Simulation summary

lithium gold hydride (LiAuH2) in R-3m, #166 was studied in r2SCAN50, where its atomic volume equals 10.9 Å^3/atom.